compound, space group, system, functional, remark, result, experiment
Mg14InBi, P-6m2, "neutral missing magnesium atom (next to 1 Bi, 1 In and 10 Mg), simulation box of 48 atoms", GGA-PBEsol, doubtful, DOS near E_F (about ±0.4 eV) 0.417 states/eV per atom, -
La2GaAl5, Amm2, "Si substituting for Ga, 1 in 4", GGA-PBEsol, doubtful, substitution energy E_sub -0.07 eV, -
Ba3Pt7B2, C2/m, "carbon-for-boron substitution, substituted fraction x = 1/6", GGA-PBEsol, -, DOS near E_F (about ±0.4 eV) 0.319 states/eV per atom, -
ordered Sn0.5Ge0.5O2, Pmmm, "(1 0 0) slab, thickness t = 7.6 Å", HSE, -, E_vac − E_CBM 5.52 eV, -
Mo2WAl, P4/mmm, -, optB88-vdW, -, volume 15.7 Å3/atom, -
ordered GeSe0.5Te0.5, Pmc21, "2D form, 2-layer", rev-vdW-DF2, "doubtful: the cells may differ in a second way, such as a distortion that only some of them made, so their differences needn't come from the stated change", E_vac − E_VBM 4.39 eV, -
Cs2PbF6, P-3m1, -, DFT-LDA, -, m_e* 1.04 m_0, -
Pt2S2SeTe, P2/m, "neutral antisite sulfur on the selenium sublattice, vs. pure elements, 24 atoms/cell", HSE, doubtful: it includes the strain energy of another functional's geometry, formation energy 0.14 eV, -
Mg2Si, P4/nmm, "neutral missing silicon atom, in the magnesium-rich limit, using a cell of 24 atoms", MACE-MPA-0 (machine-learned potential), -, formation energy 0.83 eV, -
TaH2, Fm-3m, "(1 1 1) slab, thickness t = 15.6 Å", GGA-PBEsol, -, workfunction 4.17 eV, -
Y6CuBi2, P31m, -, HSE, -, DOS near E_F (about ±0.4 eV) 0.591 states/eV per atom; DOS spin polarization near E_F 4.48 %; maximum spin magnetic moment on a single atom 0.513 Bohr magnetons, -
AgCuSb, P4/nmm, "(0 0 1) slab, thickness t = 12.6 Å", GGA-PBEsol, -, workfunction 4.53 eV, -
LaAu2Ag2, I4/mmm, -, DFT-LDA, -, DOS near E_F (about ±0.2 eV) 0.423 states/eV per atom, -
Co2Pd3Ni, Cm, "gallium-for-nickel substitution, substituted fraction x = 1/6", MACE-MPA-0 (machine-learned potential), -, substitution energy E_sub -1.24 eV, -
Cu2CdSnTe4, I-42m, "I substituting for Te, 1 in 16", r²SCAN, -, length of lattice vector a 6.272 Å; cell length c 12.47 Å; average distance from the dopant site to its 4 nearest neighbors 2.912 Å; ΔV_atom/V_atom 1.382 %, -
HgZn4STe4, F222, -, r²SCAN, -, volume 27.8 Å3/atom, -
SnTe3, P4/nmm, "(1 0 0) slab, thickness t = 8.8 Å", MS-PBEl, doubtful, DOS near E_F (about ±0.2 eV) 0.399 states/eV per atom, -
La3RuSn, P21/m, "(0 1 0) slab, thickness t = 3.6 Å", HSE, -, DOS near E_F (about ±0.2 eV) 1.043 states/eV per atom, -
Cs2CaCl2I2, I4/mmm, "selenium-for-iodine substitution, substituted fraction x = 1/10", r²SCAN, -, total spin magnetic moment of the cell 1 Bohr magnetons; maximum spin magnetic moment on a single atom 0.720 Bohr magnetons, -
MgO, P63mc, -, BEEF-vdW, -, enthalpy of formation -2.73 eV per atom, "MgO (Fm-3m): formation enthalpy -601.6 kJ/mol, or -3.118 eV/atom"
Hf2Ti2N3, P-1, "neutral missing nitrogen atom (next to 3 Hf and 3 Ti), simulation box of 35 atoms", GGA-PBEsol, -, DOS near E_F (about ±0.4 eV) 0.436 states/eV per atom, -
WPtAg, P4/nmm, -, SCAN+rVV10, -, DOS near E_F (about ±0.4 eV) 0.402 states/eV per atom, -
BaIrSO, P21/m, -, GGA-PBEsol, -, enthalpy of formation -1.33 eV per atom, -
wurtz-stannite Ag2CdGeS4, -, "tin-for-germanium substitution, substituted fraction x = 1/4", r²SCAN, -, substitution energy E_sub -0.05 eV, -
InGaAlB2Sb5, Cm, -, PET-MAD-S 1.6 (machine-learned potential), -, volume 25.2 Å3/atom, -
NaAuS2O8, P21/c, "neutral antisite sulfur on the gold sublattice, vs. pure elements, 48 atoms/cell", r2SCAN+rVV10, doubtful: it includes the strain energy of another functional's geometry, formation energy 0.92 eV, -
SrSn2Te3, Immm, "(1 0 0) slab, thickness t = 9.1 Å", GGA-PBEsol, -, E_vac − E_VBM 4.22 eV, -
Mg2CaZnO4, Pmm2, -, RPA@r2SCAN, doubtful: it includes the strain energy of another functional's geometry, enthalpy of formation -2.67 eV per atom, -
Zr6FeBi2, P31m, "antimony-for-bismuth substitution, substituted fraction x = 1/6", GGA-PBEsol, -, DOS near E_F (about ±0.4 eV) 0.971 states/eV per atom, -
Ru3CuAl4, Pmmm, -, HSE, -, DOS near E_F (about ±0.4 eV) 0.176 states/eV per atom, -
ordered Ga0.5Al0.5P, P2/m, "(0 0 1) slab, thickness t = 6.5 Å", HSE, -, surface energy 0.65 J m⁻², -
YHfCu10, Pmmm, "neutral antisite hafnium on the copper sublattice (site 3 of 5), simulation box of 24 atoms", r²SCAN, -, DOS near E_F (about ±0.4 eV) 0.526 states/eV per atom, -